{"formula": "Ba2As2O7", "sg": "C2/m", "xc": "DFT-PBEsol", "electron effective mass m* [m_e]": 0.54}
{"formula": "Ni2Co3IrRu2", "sg": "Pmmm", "case": "-0.75% isotropic strain within the (001) plane", "xc": "DFT (LDA)", "density of states within about 0.2 eV of the Fermi energy [states/eV per atom]": 1.393, "spin polarization P close to the Fermi level [%]": -12.99, "maximum spin magnetic moment on a single atom [μ_B]": 1.271}
{"formula": "KB2AsO6", "sg": "R-3", "case": "in the KB2SbO6 lattice", "xc": "DFT-HSE06", "calculated band gap [eV]": 4.8}
{"formula": "Sn", "sg": "Cmcm", "case": "(001) biaxial strain, ε∥ = +3%, ε⊥ = 0", "xc": "DFT (LDA)", "density of states within about 0.4 eV of the Fermi energy [states/eV per atom]": 0.171}
{"formula": "Si7C", "sg": "Pm", "case": "(100) biaxial strain, ε∥ = +3%, ε⊥ = 0", "xc": "DFT (LDA)", "density of states within about 0.2 eV of the Fermi energy [states/eV per atom]": 0.076}
{"formula": "RuP4", "sg": "C2221", "case": "on the lattice of FeP4", "xc": "DFT-PBEsol", "calculated band gap [eV]": 0.5, "expt.": "unstrained RuP4 (r, CdP4 type, P21/c): band gap 0.38 eV (powder, 300 to 500 K, thermal gap, twice the resistivity activation energy, resistivity vs temperature)"}
{"formula": "InAlZnS2Te2", "sg": "C2", "xc": "DFT-r2SCAN", "remark": "doubtful", "electron effective mass m* [m_e]": 0.26}
{"formula": "RbLiTeBr4Cl2", "sg": "C2", "case": "on the lattice of CsLiTeBr4Cl2", "xc": "MACE-MPA-0+D3(BJ) (machine-learned potential)", "polycrystalline shear modulus in the Voigt-Reuss-Hill approximation [GPa]": 3.89, "Young's modulus (Voigt–Reuss–Hill average) [GPa]": 10.09, "Poisson's ratio (Voigt–Reuss–Hill average)": 0.296, "isotropic aggregate VP [km s⁻¹]": 2.071, "transverse sound velocity vt of the polycrystalline aggregate [km s⁻¹]": 1.115, "Debye temperature (elastic) [K]": 112.2}
{"formula": "Al2B6N5P3", "sg": "P3m1", "case": "+2% [1-100] uniaxial strain, lateral dimensions fixed", "xc": "DFT-r2SCAN", "calculated direct gap Eg,dir [eV]": 1.030}
{"formula": "FeIn", "sg": "P6/mmm", "case": "spins up-up-down", "xc": "r2SCAN+SOC", "total magnetic moment per atom [Bohr magnetons per atom]": 0.3}
{"formula": "Ba4PTe2Br", "sg": "I4/mmm", "xc": "PBEsol0", "calculated band gap [eV]": 2.1}
{"formula": "WNb12O33", "sg": "C2", "case": "+1% isotropic strain within the (100) plane", "xc": "DFT-PBEsol", "V/N [A^3/atom]": 14}
{"formula": "Pt2ZrSe6", "sg": "C2/m", "xc": "HSE06+D3", "calculated band gap [eV]": 1.1}
{"formula": "GaCdAsSe", "sg": "R3m", "case": "in the CdGaSbSe lattice", "xc": "PET-OMat-S (machine-learned potential)", "stiffness matrix element C44 [GPa]": 21.34, "Poisson's ratio (Voigt–Reuss–Hill average)": 0.173, "isotropic aggregate VP [km s⁻¹]": 3.504, "transverse sound velocity vt of the polycrystalline aggregate [km s⁻¹]": 2.204, "Debye temperature (elastic) [K]": 232.4}
{"formula": "HgF", "sg": "I4/mmm", "case": "pressure: 1.5 GPa", "xc": "HSE06+D3", "remark": "doubtful: two programs disagree under rev-vdW-DF2", "unit-cell parameter c [Å]": 10.98, "⟨dNN⟩ [Å]": 2.156, "minimum first-shell coordination distance d_min of F [Å]": 2.156, "maximum first-shell bond length around fluorine [Å]": 2.156, "expt.": "HgF (D3_1 type, I4/mmm) at ambient pressure: a = 3.67, c = 10.9 Å"}
{"formula": "CaGa2Se2Te2", "sg": "Cccm", "case": "+3.6% biaxial strain in the (001) plane", "xc": "DFT-r2SCAN", "hole conductivity effective mass (directional harmonic mean) [m_e]": 0.600, "energy relative to the unstrained structure [meV/atom]": 17.95, "average in-plane stress (tensile positive) [GPa]": 2.613}
{"formula": "AgLuBaS2Te", "sg": "Cmcm", "xc": "DFT-PBEsol", "remark": "doubtful", "hole conductivity effective mass (directional harmonic mean) [m_e]": 0.399}
{"formula": "CdHgTeSe", "sg": "P4/mmm", "xc": "PET-OMat-S (machine-learned potential)", "formation energy per atom [eV/atom]": -0.2}
{"formula": "NbAlPb2O6", "sg": "Fm-3m", "case": "+2.4% [110] uniaxial strain, lateral dimensions fixed", "xc": "DFT-r2SCAN", "electron effective mass m* [m_e]": 0.65}
{"formula": "delta′-NbN", "sg": "P63/mmc", "case": "+3% uniaxial strain along [11-20], other dimensions held", "xc": "DFT-r2SCAN", "density of states within about 0.2 eV of the Fermi energy [states/eV per atom]": 0.191, "mean carrier speed at the Fermi energy [10⁵ m/s]": 4.549, "energy relative to the unstrained structure [meV/atom]": 17.13, "uniaxial stress (tension positive) [GPa]": 16.75}
{"formula": "Sc2CoGaGe", "sg": "C2/m", "xc": "vdW-DF-cx", "density of states within about 0.2 eV of the Fermi energy [states/eV per atom]": 0.670}
{"formula": "Ru7Nb", "sg": "Fm-3m", "xc": "DFT-r2SCAN", "volumetric mass density [g/cm³]": 11.82, "⟨dNN⟩ [Å]": 2.709, "unit-cell parameter a [Å]": 7.663, "average of the 12 shortest interatomic distances from the Nb site [Å]": 2.709}
{"formula": "open-framework Si (Si24)", "sg": "Cmcm", "case": "+2.25% shear strain between [010] and [100]", "xc": "SCC-DFTB (tight binding)", "energy relative to the unstrained structure [meV/atom]": 1.787, "τ [GPa]": 1.155}
{"formula": "IrCs4S4", "sg": "C2/m", "case": "under uniaxial strain of -1.5% in the [100] direction", "xc": "DFT-PBEsol", "remark": "not the ground state; doubtful: the gap is so narrow that the bands may be crossed or inverted", "calculated band gap [eV]": 0.1}